First-principles data

We ran PBE on TiN/AlN (11 ML)/GaN at +0% strain with In in plane 2 of the channel (remark: planes in order from the GaN) and found that its sheet density is 25.5 10¹²/cm², its average barrier height is 1.77 eV, its minimum nitride-plane buckling is 0.57 Å, its depth of the two-dimensional electron gas is 3.78 Å and its energy spacing of the quantised sub-bands is 0.830 eV.
When the Ti/(AlN)_11/GaN stack strained by −2.1% with In incorporated in plane no. 2 of the channel is calculated with PBEsol (remark: planes in order from the GaN), the sheet density is 38.5 10¹²/cm², the average barrier height is 1.49 eV, the minimum nitride-plane buckling is 0.59 Å, the depth of the two-dimensional electron gas is 3.52 Å and the energy spacing of the quantised sub-bands is 1.08 eV.
We ran PBE on Hf on nitride planes Al·Al·Al·Al·Al·Al·Al·Al·Al·Al·Al·Al on GaN at −1% strain (remark: planes in order from the GaN) and found that its sheet density is 28.4 10¹²/cm², its average barrier height is 1.38 eV, its minimum nitride-plane buckling is 0.59 Å, its depth of the two-dimensional electron gas is 11.2 Å and its energy spacing of the quantised sub-bands is 0.333 eV.
We ran PBE on TiC/AlN (12 ML)/GaN at a strain of −2.4% with In in channel plane 3 (remark: planes in order from the GaN) and found that its sheet density is 14.3 10¹²/cm², its average barrier height is 2.43 eV, its minimum nitride-plane buckling is 0.61 Å, its depth of the two-dimensional electron gas is 6.01 Å and its energy spacing of the quantised sub-bands is 1.15 eV.
We ran PBE on HfN on nitride planes Al·Al·Al·Al·Al·Al·Al·Al·Al·Al·Al·Al·Al on GaN at +0% strain, In in channel plane 4 (remark: planes in order from the GaN) and found that its sheet density is 43.9 10¹²/cm², its average barrier height is 1.15 eV, its minimum nitride-plane buckling is 0.57 Å, its depth of the two-dimensional electron gas is 7.59 Å and its energy spacing of the quantised sub-bands is 0.984 eV.
We ran LDA on Sc/AlN (14 ML)/GaN at −2.4% strain with In in channel plane 4 (remark: planes in order from the GaN) and found that its sheet density is 41.2 10¹²/cm², its average barrier height is 1.59 eV, its minimum nitride-plane buckling is 0.57 Å, its depth of the two-dimensional electron gas is 7.61 Å and its energy spacing of the quantised sub-bands is 1.12 eV.
When NbC on nitride planes Al·Al·Al·Al·Al·Al·Al·Al·Al·Al·Al·Al·Al·Al on GaN at −2% strain is calculated with PBEsol (remark: planes in order from the GaN), the sheet density is 19.4 10¹²/cm², the average barrier height is 1.89 eV, the minimum nitride-plane buckling is 0.59 Å, the depth of the two-dimensional electron gas is 11.9 Å and the energy spacing of the quantised sub-bands is 0.323 eV.
We ran LDA on TaC/AlN (12 ML)/GaN at a strain of +0% with In in channel plane 3 (remark: planes in order from the GaN) and found that its sheet density is 24.9 10¹²/cm², its average barrier height is 2.14 eV, its minimum nitride-plane buckling is 0.55 Å, its depth of the two-dimensional electron gas is 5.44 Å and its energy spacing of the quantised sub-bands is 0.972 eV.